MACE-MPA-0 (machine-learned potential) gives ZrZnGa2 (space group P4/mmm) a heat of formation of -0.51 eV per atom. DFT-PBEsol gives monoclinic WInO$_4$ (space group C2/m, no. 12) a shear modulus (VRH average) of 84.83 GPa, an E$_{VRH}$ of 223.9 GPa, a highest Γ-point phonon frequency of the simulation cell of 812.6 cm⁻¹, an isotropic Poisson ratio (VRH) of 0.320, a longitudinal wave velocity of the polycrystalline aggregate of 6.165 km/s and a polycrystalline transverse sound velocity of 3.175 km/s. DFT-PBEsol gives Ge2Si3C3 (space group P3m1) (+4.5% shear strain between [11-20] and [1-100]) a lowest zone-center optical phonon frequency (negative if imaginary) of 41.65 cm⁻¹. DFT-PBEsol predicts that orthorhombic SrVNO$_2$ (space group Ima2, no. 46) has a directionally averaged hole effective mass (harmonic mean) of 1.252 mₑ. PET-MAD-S 1.6+D3(BJ) (machine-learned potential) gives LaSc3N4 (space group P-43m) a cell volume per atom of 15.9 Å^3/atom. DFT (LDA) predicts that tetragonal ZrIr$_2$Zn (space group P4/mmm, no. 123) (+1.5% (110) biaxial strain) has a density of states within about 0.2 eV of the Fermi energy of 0.226 states/eV per atom, a mean magnitude of the group velocity on the Fermi surface of 5.817 10⁵ m/s, a strain energy E$_s$ of 8.433 meV atom⁻¹ and a mean in-plane normal stress in the tension-positive convention of 6.487 GPa. DFT-r2SCAN gives TeSe3O8 (space group C2) a heat of formation of -0.76 eV per atom. optPBE-vdW predicts that orthorhombic WMoRuPt (space group Pmmm, no. 47) has a heat of formation of -0.17 eV per atom. DFT-PBEsol gives rhombohedral Li$_2$CdSnBr$_6$ (space group R3, no. 146) an elastic tensor component C$_{13}$ of 18.62 GPa, an elastic tensor component C$_{33}$ of 38.11 GPa, an elastic tensor component C$_{44}$ of 11.06 GPa, an isotropic Poisson ratio (VRH) of 0.329, a longitudinal wave velocity of the polycrystalline aggregate of 2.936 km/s and a polycrystalline transverse sound velocity of 1.481 km/s. DFT-PBEsol gives orthorhombic Nb$_5$Mo$_3$ (space group Cmmm, no. 65) a lowest zone-center optical phonon frequency (negative if imaginary) of 117.8 cm⁻¹, a λ of 0.397 and an electron MFP at 300 K of 9.810 nm. EAM (force field) predicts that hexagonal PtPd (space group P-6m2, no. 187) has an energy relative to the CuPt-type phase of 7.92 meV atom⁻¹. DFT-HSE06 predicts that trigonal TaCrSiC$_3$ (space group P3m1, no. 156) (remark: without LO-TO splitting) has a maximum zone-center phonon frequency (no LO-TO splitting) of 746 cm⁻¹. DFT-r2SCAN gives Cs2H2FCl3 (space group Fmm2) (-2.4% uniaxial strain along [100]) a cell volume per atom of 27.8 Å^3/atom. DFT-PBEsol predicts that monoclinic Cd$_2$Sn$_2$AsSb$_3$ (space group C2, no. 5) (uniaxial strain ∥ [100]: +3%) has a lowest zone-center optical phonon frequency (negative if imaginary) of 34.59 cm⁻¹. SCAN+rVV10 predicts that Be (space group P63/mmc) (+3.6% shear strain between [0001] and [11-20]) has a density of states within about 0.2 eV of the Fermi energy of 0.064 states/eV per atom, an intraband plasma frequency ω$_p$ (isotropic average) of 5.827 eV, a mean ρ$_0$ × λ over crystal directions of 19.29 10⁻¹⁶ Ω m², a strain energy E$_s$ of 5.790 meV atom⁻¹ and a shear stress of 6.515 GPa. DFT-HSE06 gives rhombohedral HgCd$_4$STe$_4$ (space group R3m, no. 160) a calculated E$_{gap}$ of 0.72 eV. MACE-MPA-0 (machine-learned potential) predicts that triclinic K$_2$Sn$_2$TeSe$_5$ (space group P1, no. 1) has a bulk modulus B of 15 GPa. vdW-DF2 predicts that monoclinic CuAuF$_4$ (space group C2/m, no. 12) (remark: doubtful: the cell and its end members may not have kept one structure) has an AuF$_2$–CuF$_2$ mixing energy (Cmce endmembers as reference) of 16.54 meV atom⁻¹. DFT-PBEsol gives trigonal ScNi$_2$P$_2$ (space group P-3m1, no. 164) a density of states within about 0.2 eV of the Fermi energy of 0.776 states/eV per atom, a shear modulus (VRH average) of 57.92 GPa, an E$_{VRH}$ of 153.2 GPa, an elastic tensor component C$_{11}$ of 219.4 GPa, an elastic tensor component C$_{12}$ of 94.63 GPa and an elastic tensor component C$_{13}$ of 115.3 GPa. HSEsol gives Pt3Se4Te2 (space group P3m1) (+1.6% uniaxial strain along [11-20], other dimensions held) a density of states within about 0.2 eV of the Fermi energy of 0.236 states/eV per atom. HSE06+D3(BJ) gives monoclinic Hf$_2$H$_4$Se$_3$S (space group Cm, no. 8) a shear modulus (VRH average) of 14.99 GPa, an E$_{VRH}$ of 35.89 GPa, an isotropic Poisson ratio (VRH) of 0.197, a longitudinal wave velocity of the polycrystalline aggregate of 2.718 km/s, a polycrystalline transverse sound velocity of 1.669 km/s and a Debye characteristic temperature from elastic data of 204.0 K. PET-OMAD-S (machine-learned potential) gives trigonal Ta$_3$Ti$_3$CN$_2$ (space group P3m1, no. 156) (remark: without LO-TO splitting) a maximum zone-center phonon frequency (no LO-TO splitting) of 649 cm⁻¹. DFT (LDA) gives rhombohedral Y$_2$SbSe (space group R-3m, no. 166) a heat of formation of -1.61 eV per atom. PET-OMat-S (machine-learned potential) predicts that rhombohedral Cs$_5$CuSb$_2$ (space group R-3m, no. 166) has a heat of formation of -0.34 eV per atom. DFT (LDA) gives cubic Ba$_2$AlNbO$_6$ (space group Fm-3m, no. 225) a calculated minimum direct energy gap of 3.014 eV. DFT-HSE06 gives cubic In$_2$MnZnF$_6$ (space group Fm-3m, no. 225) (+1% (110) biaxial strain) a volumetric mass density of 5.115 g/cm3, a mean NN distance of 2.254 Å, a distance from indium to the closest atom in its first coordination shell of 2.946 Å, a longest In bond length in the first coordination shell of 3.020 Å and a strain component in the direction normal to (110) of -1.033 %. DFT (LDA) gives orthorhombic ScInZr$_2$B$_4$ (space group Cmmm, no. 65) a density of states within about 0.2 eV of the Fermi energy of 0.682 states/eV per atom. DFT-PBEsol predicts that monoclinic ZnBr$_3$ (space group C2, no. 5) has a volumetric mass density of 3.875 g/cm3, a mean NN distance of 2.425 Å, an a of 11.73 Å, a b-axis length of 5.826 Å, a conventional unit cell angle β of 122.4 deg and an avg. NN distance at the Zn site (4 neighbors) of 2.409 Å. When unstrained CoFe (Pm-3m) is measured, the ordered moment is 2.9 μB (for Fe). DFT-HSE06 predicts that B2 CoFe (space group Pm-3m) (-2% biaxial strain in the (111) plane) has a density of states within about 0.2 eV of the Fermi energy of 0.135 states/eV per atom, an electron spin polarization in an energy window around E$_F$ of 65.22 %, a maximum local spin moment of 3.317 μ_B, a strain energy E$_s$ of 12.16 meV atom⁻¹ and a mean in-plane normal stress in the tension-positive convention of -8.774 GPa. DFT-PBEsol predicts that orthorhombic Cd$_2$ZnSeTe$_2$ (space group Imm2, no. 44) has an electron effective mass of 0.06 mₑ. N12 predicts that tetragonal ZnInGaSe$_4$ (space group I-4, no. 82) (remark: doubtful) has a static dielectric constant of 10.9. PET-MAD-S 1.6 (machine-learned potential) gives monoclinic Cd$_3$Hg$_3$Se$_2$Te$_4$ (space group Cm, no. 8) (uniaxial strain ∥ [010]: -1.2%) (remark: without LO-TO splitting) a maximum zone-center phonon frequency (no LO-TO splitting) of 170 cm⁻¹.